Computed values

vacuum-separated ZrO2 (111) slab containing 5 cation planes and constructed from the non-centrosymmetric orthorhombic structure (space group Pca2_1), polar axis c, with 3 NH3 taken up on each face per 46 Å² cell
functional: one-shot HSE06 on r2SCAN+rVV10 orbitals and geometries
remark: this method missed its lab check; sensitive to the arrangement of H; the k-mesh can miss a band edge
ionisation potential from the bulk valence band maximum at the positively polarised face: 4.72 eV
bulk-based ionization potential (IP) of the negative polar face: 6.03 eV

freestanding Hf0.5Zr0.5O2 membrane with (-101) faces and 8 cation layers, derived from the monoclinic P21/c polymorph, Hf and Zr in alternate planes, 2×1 cell, bare
functional: r2SCAN+rVV10
remark: the same calculation in HSE06 missed its lab check; the k-mesh can miss a band edge
IE from the bulk valence band edge (two-face mean): 6.70 eV

T-phase (P42/nmc) HfO2 (001) film with 6 layers of metal ions and vacuum on both sides, indexed on a 3.6 × 3.6 × 5.2 Å cell, with 1 × (O added as a peroxide) on each face per 25 Å² cell
functional: r2SCAN+rVV10
remark: not checked against measurements; it may have no barrier to the lower form; only metastable; the k-mesh can miss a band edge
ionization energy of the surface with the higher vacuum level: 7.46 eV
ionization energy of the surface with the lower vacuum level: 7.35 eV
electron affinity (EA) at the higher-vacuum-level face: 3.06 eV
electron affinity χ at the face with the lower vacuum level: 2.95 eV
calculated E_gap (counting any surface states): 4.40 eV